Relaxed structures from a DFT study of S on Si's site at the 90° Shockley partial in Si (Fd-3m)

They can include metastable forms and reference structures, such as a clean host or a free molecule. Learned potentials proposed many of the starting structures, and made any amorphous part.

The defect in the dipole's cell (SSi575, charge +1, net moment 1 μB), relaxed in r2SCAN:
576
Lattice="18.8433 -18.9121 -0.0004 21.0148 18.9121 -0.0003 0 0 15.3992" pbc="T T T"
Si 16.452 -12.992 0.041
Si 23.081 -12.993 0.043
Si 18.668 -12.205 0.035
Si 25.253 -12.161 0.037
Si 11.926 -9.855 0.027
Si 7.477 -6.659 0.047
Si 9.706 -5.789 0.044
Si 30.713 5.776 0.031
Si 32.942 6.654 0.042
Si 26.254 9.059 0
Si 28.495 9.853 0.028
Si 15.162 12.189 0.016
Si 21.757 12.21 0.034
Si 17.342 13 0.031
Si 23.972 12.998 0.044
Si 21.008 -16.153 0.096
Si 16.55 -15.351 0.078
Si 9.697 -3.372 0.065
Si 31.758 -2.89 0.109
Si 5.071 -2.749 0.104
Si 35.349 2.757 0.088
Si 8.647 2.899 0.126
Si 30.706 3.346 0.05
Si 4.34 3.567 0.098
Si 17.252 15.351 0.088
Si 23.875 15.357 0.086
Si 19.424 16.162 0.086
Si 37.919 -0.397 0.154
Si 2.484 0.403 0.185
Si 35.643 0.397 0.205
Si 4.741 -0.393 0.256
Si 31.241 -0.623 0.403
Si 9.092 0.621 0.529
Si 11.361 0.63 1.422
Si 29.012 -0.62 1.468
Si 15.74 -0.394 1.693
Si 26.417 -3.595 1.824
Si 13.148 -3.474 1.823
Si 19.888 -3.544 1.835
Si 28.63 -2.908 1.807
Si 15.447 -2.741 1.82
Si 22.121 -2.738 1.833
Si 22.358 -0.385 1.793
Si 18.001 0.397 1.76
Si 24.593 0.419 1.771
Si 18.281 2.746 1.818
Si 24.949 2.759 1.841
Si 11.775 2.912 1.782
Si 13.989 3.599 1.801
Si 20.517 3.551 1.834
Si 14.051 5.938 1.841
Si 15.291 -9.84 1.925
Si 21.942 -9.847 1.918
Si 28.518 -9.8 1.868
Si 17.522 -9.057 1.916
Si 24.138 -9.041 1.91
Si 30.736 -6.796 1.868
Si 17.554 -6.694 1.876
Si 24.155 -6.699 1.873
Si 13.084 -5.855 1.877
Si 19.785 -5.903 1.871
Si 26.361 -5.932 1.853
Si 27.248 3.505 1.857
Si 20.628 5.909 1.868
Si 27.327 5.877 1.893
Si 16.255 6.71 1.86
Si 22.861 6.701 1.88
Si 9.685 6.797 1.861
Si 16.277 9.056 1.895
Si 22.898 9.064 1.916
Si 11.903 9.802 1.868
Si 25.13 9.848 1.929
Si 18.476 9.853 1.911
Si 17.689 -16.144 2.01
Si 19.888 -15.351 2.01
Si 13.088 -13.019 1.972
Si 19.783 -12.995 1.966
Si 15.315 -12.211 1.96
Si 21.981 -12.201 1.961
Si 10.813 -9.029 1.953
Si 10.827 -6.623 1.956
Si 32.91 -5.977 1.952
Si 6.322 -5.89 1.978
Si 32.856 -3.644 2.018
Si 6.25 -3.516 2.015
Si 34.987 -2.761 2.015
Si 8.469 -2.649 2.026
Si 31.949 2.656 2.005
Si 5.439 2.768 2.033
Si 34.172 3.521 2.002
Si 7.567 3.661 2.039
Si 7.506 5.992 1.968
Si 29.594 6.618 1.951
Si 29.611 9.026 1.952
Si 18.442 12.207 1.951
Si 25.109 12.218 1.963
Si 20.639 13.003 1.961
Si 20.538 15.359 2.005
Si 22.734 16.152 2.015
Si 1.399 -0.402 2.093
Si 38.996 0.407 2.078
Si 34.592 -0.419 2.158
Si 5.811 0.422 2.202
Si 32.303 0.309 2.279
Si 8.09 -0.311 2.388
Si 12.373 -0.303 3.419
Si 28.031 0.316 3.467
Si 25.736 -0.396 3.626
Si 14.667 0.408 3.594
Si 29.645 -3.754 3.748
Si 25.415 -2.74 3.739
Si 12.025 -2.646 3.739
Si 19.061 -0.398 3.703
Si 21.307 0.413 3.721
Si 14.994 2.753 3.72
Si 17.216 3.543 3.745
Si 10.772 3.758 3.734
Si 18.636 -9.842 3.845
Si 25.222 -9.826 3.839
Si 27.419 -9.052 3.795
Si 14.168 -9.049 3.846
Si 20.851 -9.049 3.838
Si 14.196 -6.668 3.807
Si 20.879 -6.691 3.8
Si 27.42 -6.733 3.78
Si 29.638 -6.057 3.778
Si 16.449 -5.902 3.796
Si 23.094 -5.888 3.793
Si 16.546 -3.539 3.753
Si 23.194 -3.532 3.757
Si 18.806 -2.75 3.757
Si 28.389 2.659 3.755
Si 21.597 2.763 3.76
Si 23.857 3.557 3.771
Si 17.32 5.901 3.782
Si 23.965 5.917 3.805
Si 10.778 6.063 3.774
Si 12.997 6.739 3.773
Si 19.536 6.699 3.796
Si 26.219 6.686 3.821
Si 13.001 9.058 3.794
Si 19.571 9.056 3.831
Si 15.196 9.836 3.828
Si 21.786 9.85 3.844
Si 21.007 -16.152 3.942
Si 16.554 -15.348 3.928
Si 16.455 -12.989 3.89
Si 23.082 -12.992 3.892
Si 18.67 -12.202 3.885
Si 25.254 -12.159 3.886
Si 11.929 -9.85 3.878
Si 7.478 -6.66 3.898
Si 9.707 -5.789 3.894
Si 9.697 -3.372 3.915
Si 35.356 2.758 3.936
Si 30.723 3.377 3.903
Si 4.34 3.568 3.946
Si 30.718 5.793 3.889
Si 32.948 6.663 3.892
Si 26.253 9.063 3.854
Si 28.496 9.851 3.879
Si 15.169 12.169 3.869
Si 21.757 12.21 3.88
Si 17.343 12.999 3.88
Si 23.971 12.998 3.892
Si 17.248 15.352 3.928
Si 23.877 15.357 3.931
Si 19.423 16.161 3.935
Si 31.771 -2.885 3.953
Si 5.072 -2.749 3.951
Si 37.937 -0.395 4.012
Si 2.484 0.403 4.019
Si 8.646 2.897 3.976
Si 4.741 -0.393 4.097
Si 35.673 0.4 4.058
Si 31.319 -0.607 4.323
Si 9.09 0.619 4.38
Si 29.072 -0.617 5.308
Si 11.358 0.629 5.273
Si 15.738 -0.394 5.548
Si 28.646 -2.898 5.647
Si 22.414 -0.385 5.625
Si 17.997 0.398 5.62
Si 24.68 0.407 5.58
Si 11.774 2.912 5.634
Si 28.518 -9.797 5.717
Si 30.736 -6.787 5.712
Si 17.558 -6.69 5.726
Si 24.162 -6.693 5.721
Si 13.084 -5.854 5.728
Si 19.791 -5.899 5.721
Si 26.368 -5.923 5.7
Si 26.431 -3.585 5.667
Si 13.147 -3.473 5.674
Si 19.898 -3.54 5.684
Si 15.447 -2.74 5.672
Si 22.134 -2.733 5.679
Si 18.279 2.748 5.67
Si 24.97 2.753 5.683
Si 27.271 3.486 5.689
Si 13.988 3.599 5.654
Si 20.515 3.553 5.688
Si 14.05 5.938 5.695
Si 20.627 5.911 5.72
Si 27.337 5.865 5.736
Si 16.256 6.707 5.713
Si 22.859 6.703 5.733
Si 9.684 6.799 5.71
Si 16.28 9.051 5.75
Si 11.902 9.809 5.716
Si 13.094 -13.013 5.821
Si 19.788 -12.991 5.815
Si 15.321 -12.207 5.81
Si 21.985 -12.196 5.811
Si 15.295 -9.836 5.775
Si 21.946 -9.842 5.768
Si 17.526 -9.053 5.766
Si 10.814 -9.027 5.804
Si 24.142 -9.036 5.759
Si 10.827 -6.621 5.807
Si 32.917 -5.985 5.799
Si 6.32 -5.888 5.827
Si 34.185 3.528 5.85
Si 7.506 5.993 5.817
Si 29.598 6.622 5.806
Si 29.612 9.029 5.806
Si 22.897 9.066 5.767
Si 18.478 9.85 5.76
Si 25.128 9.85 5.781
Si 18.448 12.202 5.795
Si 25.107 12.22 5.814
Si 20.644 13 5.81
Si 20.547 15.356 5.848
Si 17.7 -16.139 5.857
Si 19.896 -15.346 5.859
Si 32.867 -3.655 5.853
Si 6.247 -3.515 5.864
Si 34.997 -2.763 5.862
Si 8.467 -2.649 5.876
Si 1.425 -0.4 5.937
Si 39.039 0.415 5.915
Si 31.964 2.662 5.858
Si 5.437 2.769 5.882
Si 7.565 3.661 5.888
Si 22.741 16.152 5.862
Si 34.632 -0.418 6.015
Si 5.803 0.421 6.05
Si 8.084 -0.311 6.237
Si 32.354 0.324 6.181
Si 12.369 -0.304 7.269
Si 28.072 0.317 7.322
Si 14.66 0.407 7.444
Si 19.088 -0.398 7.547
Si 25.772 -0.395 7.477
Si 27.421 -9.047 7.644
Si 20.886 -6.687 7.65
Si 27.423 -6.727 7.629
Si 29.642 -6.05 7.627
Si 16.452 -5.9 7.646
Si 23.101 -5.883 7.642
Si 29.649 -3.747 7.596
Si 16.552 -3.537 7.603
Si 23.204 -3.526 7.606
Si 18.814 -2.748 7.605
Si 25.428 -2.735 7.585
Si 12.023 -2.646 7.59
Si 21.351 0.408 7.56
Si 28.402 2.66 7.604
Si 14.993 2.751 7.57
Si 21.608 2.76 7.607
Si 17.214 3.543 7.596
Si 23.87 3.547 7.615
Si 10.771 3.761 7.584
Si 17.32 5.9 7.634
Si 10.778 6.067 7.624
Si 12.995 6.748 7.625
Si 19.535 6.701 7.647
Si 12.998 9.071 7.647
Si 16.463 -12.982 7.739
Si 23.083 -12.99 7.742
Si 18.677 -12.197 7.735
Si 25.255 -12.156 7.736
Si 11.931 -9.848 7.728
Si 18.641 -9.837 7.695
Si 25.225 -9.822 7.689
Si 14.17 -9.047 7.696
Si 20.856 -9.045 7.688
Si 7.475 -6.656 7.747
Si 14.198 -6.666 7.657
Si 9.705 -5.788 7.744
Si 30.725 5.79 7.743
Si 23.97 5.91 7.652
Si 26.224 6.676 7.665
Si 32.952 6.665 7.742
Si 19.571 9.058 7.682
Si 26.255 9.057 7.701
Si 15.197 9.838 7.681
Si 21.786 9.852 7.696
Si 28.494 9.857 7.728
Si 15.174 12.173 7.719
Si 21.757 12.211 7.732
Si 17.353 12.99 7.726
Si 23.971 13 7.744
Si 21.009 -16.15 7.793
Si 16.569 -15.34 7.777
Si 9.695 -3.372 7.765
Si 31.784 -2.898 7.784
Si 5.071 -2.748 7.802
Si 37.996 -0.392 7.846
Si 35.375 2.768 7.78
Si 8.645 2.9 7.826
Si 30.736 3.367 7.757
Si 4.341 3.57 7.797
Si 17.271 15.339 7.762
Si 23.875 15.359 7.784
Si 19.441 16.159 7.779
Si 2.483 0.404 7.878
Si 35.762 0.421 7.867
Si 4.74 -0.392 7.953
Si 31.348 -0.625 8.178
Si 9.086 0.621 8.23
Si 11.355 0.629 9.123
Si 29.106 -0.594 9.192
Si 15.74 -0.395 9.391
Si 24.718 0.4 9.442
Si 26.437 -3.574 9.518
Si 13.147 -3.473 9.523
Si 19.903 -3.538 9.533
Si 28.652 -2.873 9.491
Si 15.447 -2.74 9.52
Si 22.142 -2.732 9.529
Si 22.439 -0.386 9.48
Si 18.002 0.397 9.457
Si 18.282 2.747 9.516
Si 24.977 2.749 9.534
Si 11.773 2.911 9.483
Si 27.276 3.482 9.538
Si 13.987 3.598 9.502
Si 20.518 3.552 9.532
Si 14.05 5.937 9.542
Si 15.296 -9.836 9.625
Si 21.949 -9.84 9.618
Si 28.521 -9.789 9.568
Si 17.527 -9.052 9.615
Si 24.145 -9.031 9.609
Si 30.734 -6.762 9.571
Si 17.56 -6.689 9.575
Si 24.167 -6.687 9.572
Si 13.084 -5.854 9.577
Si 19.793 -5.897 9.57
Si 26.374 -5.914 9.55
Si 20.629 5.91 9.567
Si 27.338 5.863 9.585
Si 29.595 6.63 9.649
Si 16.256 6.707 9.564
Si 22.862 6.701 9.579
Si 9.686 6.805 9.561
Si 16.28 9.051 9.601
Si 22.898 9.064 9.616
Si 11.901 9.827 9.572
Si 25.129 9.848 9.628
Si 18.479 9.851 9.612
Si 17.701 -16.14 9.712
Si 19.898 -15.346 9.712
Si 13.098 -13.013 9.67
Si 19.789 -12.99 9.667
Si 15.325 -12.208 9.659
Si 21.987 -12.194 9.661
Si 10.815 -9.025 9.653
Si 10.827 -6.62 9.657
Si 32.923 -5.982 9.655
Si 6.32 -5.887 9.678
Si 32.899 -3.643 9.681
Si 6.247 -3.514 9.716
Si 35.04 -2.782 9.699
Si 8.466 -2.648 9.726
Si 31.985 2.647 9.72
Si 5.439 2.771 9.733
Si 34.202 3.525 9.701
Si 7.567 3.664 9.739
Si 7.508 5.997 9.668
Si 29.61 9.035 9.653
Si 18.448 12.203 9.65
Si 25.108 12.219 9.663
Si 20.644 13.002 9.662
Si 20.545 15.357 9.703
Si 22.74 16.153 9.716
Si 1.42 -0.398 9.8
Si 34.789 -0.429 9.818
Si 39.029 0.413 9.786
Si 32.569 0.31 9.89
Si 5.805 0.423 9.904
Si 8.085 -0.311 10.089
Si 12.371 -0.304 11.117
Si 28.144 0.317 11.233
Si 14.665 0.407 11.291
Si 25.438 -2.736 11.445
Si 12.024 -2.646 11.439
Si 19.078 -0.398 11.387
Si 25.81 -0.398 11.358
Si 21.333 0.41 11.393
Si 14.995 2.751 11.418
Si 17.216 3.542 11.444
Si 10.771 3.76 11.433
Si 18.638 -9.84 11.545
Si 25.233 -9.811 11.539
Si 14.169 -9.048 11.545
Si 20.854 -9.046 11.538
Si 27.432 -9.027 11.495
Si 14.197 -6.667 11.506
Si 20.884 -6.687 11.499
Si 27.436 -6.7 11.482
Si 29.656 -5.991 11.487
Si 16.451 -5.902 11.495
Si 23.1 -5.883 11.492
Si 29.643 -3.66 11.463
Si 16.55 -3.539 11.45
Si 23.209 -3.525 11.458
Si 18.811 -2.749 11.451
Si 28.397 2.669 11.463
Si 21.605 2.761 11.453
Si 23.866 3.549 11.459
Si 17.322 5.899 11.483
Si 23.968 5.912 11.499
Si 10.778 6.065 11.473
Si 12.996 6.743 11.471
Si 19.537 6.699 11.496
Si 26.222 6.678 11.512
Si 13 9.064 11.491
Si 19.572 9.057 11.533
Si 26.254 9.058 11.549
Si 15.197 9.838 11.531
Si 21.786 9.851 11.545
Si 21.011 -16.148 11.646
Si 16.566 -15.345 11.631
Si 16.458 -12.987 11.591
Si 23.087 -12.985 11.592
Si 18.674 -12.199 11.586
Si 25.26 -12.148 11.586
Si 11.931 -9.848 11.576
Si 7.476 -6.657 11.598
Si 9.706 -5.788 11.594
Si 9.696 -3.371 11.615
Si 31.82 -2.897 11.62
Si 35.371 2.759 11.639
Si 30.72 3.383 11.59
Si 4.344 3.573 11.648
Si 30.724 5.801 11.578
Si 32.953 6.664 11.589
Si 28.494 9.855 11.578
Si 15.173 12.173 11.575
Si 21.757 12.21 11.583
Si 17.351 12.991 11.583
Si 23.972 12.998 11.594
Si 17.265 15.339 11.631
Si 23.875 15.358 11.635
Si 19.436 16.159 11.638
Si 5.071 -2.748 11.654
S 31.589 -0.619 11.743
Si 37.973 -0.395 11.723
Si 2.485 0.406 11.734
Si 8.646 2.899 11.676
Si 4.741 -0.392 11.805
Si 35.723 0.408 11.773
Si 9.089 0.62 12.08
Si 11.359 0.629 12.972
Si 15.741 -0.395 13.24
Si 28.826 -0.579 13.274
Si 22.401 -0.384 13.313
Si 18.002 0.397 13.305
Si 24.661 0.407 13.271
Si 11.774 2.912 13.332
Si 28.519 -9.792 13.415
Si 30.731 -6.777 13.411
Si 17.555 -6.694 13.425
Si 24.155 -6.697 13.423
Si 13.084 -5.855 13.426
Si 19.788 -5.902 13.419
Si 26.361 -5.93 13.408
Si 26.418 -3.594 13.384
Si 13.148 -3.474 13.372
Si 19.896 -3.542 13.38
Si 28.634 -2.888 13.403
Si 15.447 -2.741 13.369
Si 22.132 -2.735 13.375
Si 18.282 2.746 13.365
Si 24.962 2.752 13.382
Si 27.261 3.489 13.391
Si 13.989 3.598 13.351
Si 20.518 3.551 13.38
Si 14.051 5.937 13.391
Si 20.629 5.91 13.417
Si 27.333 5.867 13.434
Si 16.256 6.706 13.413
Si 22.861 6.701 13.428
Si 9.686 6.802 13.409
Si 11.902 9.816 13.411
Si 13.08 -13.03 13.521
Si 19.786 -12.993 13.517
Si 15.311 -12.219 13.51
Si 21.984 -12.198 13.511
Si 15.288 -9.845 13.475
Si 21.944 -9.845 13.467
Si 17.521 -9.059 13.465
Si 10.814 -9.028 13.503
Si 24.14 -9.039 13.459
Si 10.827 -6.622 13.506
Si 32.904 -5.96 13.488
Si 6.32 -5.888 13.528
Si 31.927 2.638 13.526
Si 34.168 3.502 13.547
Si 7.507 5.995 13.517
Si 29.595 6.621 13.499
Si 29.611 9.029 13.502
Si 16.28 9.051 13.451
Si 22.898 9.064 13.465
Si 25.129 9.848 13.478
Si 18.478 9.851 13.463
Si 18.447 12.204 13.505
Si 25.108 12.218 13.513
Si 20.644 13.001 13.513
Si 17.699 -16.142 13.564
Si 19.895 -15.348 13.562
Si 32.87 -3.613 13.575
Si 6.248 -3.515 13.566
Si 35.013 -2.768 13.561
Si 8.467 -2.648 13.576
Si 39.025 0.412 13.646
Si 5.439 2.77 13.583
Si 7.567 3.663 13.588
Si 20.543 15.356 13.558
Si 22.738 16.152 13.568
Si 1.417 -0.4 13.653
Si 34.598 -0.433 13.679
Si 32.28 0.272 13.774
Si 5.807 0.422 13.755
Si 8.087 -0.311 13.939
Si 12.373 -0.304 14.967
Si 14.667 0.407 15.141
Si 27.836 0.359 15.148
Si 19.074 -0.398 15.239
Si 25.609 -0.398 15.233
Si 21.327 0.41 15.248
Si 27.417 -9.057 15.345
Si 20.874 -6.695 15.35
Si 27.415 -6.74 15.333
Si 29.635 -6.075 15.335
Si 16.449 -5.903 15.345
Si 23.087 -5.893 15.344
Si 29.642 -3.778 15.319
Si 16.548 -3.54 15.3
Si 23.181 -3.539 15.309
Si 18.809 -2.751 15.302
Si 25.397 -2.75 15.299
Si 12.025 -2.646 15.288
Si 28.35 2.674 15.329
Si 14.995 2.751 15.268
Si 21.601 2.761 15.304
Si 17.217 3.541 15.294
Si 23.861 3.551 15.311
Si 10.773 3.761 15.282
Si 17.322 5.898 15.333
Si 23.967 5.913 15.35
Si 10.779 6.066 15.321
Si 12.997 6.744 15.319
Si 19.537 6.699 15.346
Si 12.999 9.066 15.339
Si 18.633 -9.845 15.395
Si 25.22 -9.828 15.389
Si 14.165 -9.053 15.395
Si 20.848 -9.052 15.387
Si 14.195 -6.67 15.355
Si 26.221 6.68 15.364
Si 19.572 9.057 15.383
Si 15.192 9.849 15.373
Si 21.786 9.85 15.395
